Li2CeMoO4 [I-4m2] was studied in r²SCAN+U, where its V_zz at the Mo nucleus equals -7.27 ×10²¹ V/m², its quadrupole asymmetry parameter for molybdenum equals 0.00, its magnitude of e²qQ/h at the Mo site equals 3.87 MHz and its highest ν_NQR(Mo) equals 1.16 MHz.

Sr2Ag2IrO6 [C2/m] was studied in r2SCAN, where its V_zz at the Ag nucleus equals -22.0 ×10²¹ V/m², its quadrupole asymmetry parameter for silver equals 0.15, its V_zz at the Sr nucleus equals 7.13 ×10²¹ V/m², its quadrupole asymmetry parameter for strontium equals 0.10, its magnitude of e²qQ/h at the Sr site equals 52.6 MHz and its highest ν_NQR(Sr) equals 8.75 MHz.

Within r2SCAN, Cd₂RaRb₂O₄ [C2/m] is found to have a V_zz at the Cd nucleus of -22.6 ×10²¹ V/m² and a quadrupole asymmetry parameter for cadmium of 0.33.

Ga₅In₂Zn₄ [P-1] was studied in r2SCAN, where its V_zz at the In nucleus equals -5.18 ×10²¹ V/m², its quadrupole asymmetry parameter for indium equals 0.68, its magnitude of e²qQ/h at the In site equals 96.7 MHz and its highest ν_NQR(In) equals 15.5 MHz.

CuFeMnGe₂ [Pmma] was studied in r2SCAN, where its V_zz at the Cu nucleus equals 2.83 ×10²¹ V/m², its quadrupole asymmetry parameter for copper equals 0.03, its magnitude of e²qQ/h at the Cu site equals 15.1 MHz and its highest ν_NQR(Cu) equals 7.54 MHz.

BaZrP₂O₈ [P-3] was studied in r2SCAN, where its V_zz at the Ba nucleus equals 2.97 ×10²¹ V/m², its quadrupole asymmetry parameter for barium equals 0.00, its magnitude of e²qQ/h at the Ba site equals 17.0 MHz, its highest ν_NQR(Ba) equals 8.48 MHz, its V_zz at the Zr nucleus equals -5.07 ×10²¹ V/m² and its quadrupole asymmetry parameter for zirconium equals 0.00.

IrRhCa₂Ge₂ [Ibam] was studied in r2SCAN, where its V_zz at the Ge nucleus equals -2.25 ×10²¹ V/m², its quadrupole asymmetry parameter for germanium equals 0.09, its magnitude of e²qQ/h at the Ge site equals 10.7 MHz and its highest ν_NQR(Ge) equals 1.78 MHz.

Within r2SCAN, TcSrBa₂O₆ [P2₁/c] is found to have a V_zz at the Ba nucleus of -4.61 ×10²¹ V/m², a quadrupole asymmetry parameter for barium of 0.53, a magnitude of e²qQ/h at the Ba site of 26.3 MHz, a highest ν_NQR(Ba) of 13.8 MHz, a V_zz at the Sr nucleus of -2.70 ×10²¹ V/m² and a quadrupole asymmetry parameter for strontium of 0.40.